{"formula": "RhCoHgAl", "sg": "F-43m", "xc": "PBEsol", "bulk elastic modulus [GPa]": 183}
{"formula": "LiIrGe2O6", "sg": "R3", "xc": "PBEsol", "bulk elastic modulus [GPa]": 162}
{"formula": "Ag2Zn2F7", "sg": "C2/m", "xc": "HSE06", "remark": "doubtful: it includes the strain energy of another functional's geometry", "E_f [eV/atom]": -1.76}
{"formula": "U₂Zr", "sg": "P6/mmm", "xc": "HSE06", "E_f [eV/atom]": 0.13}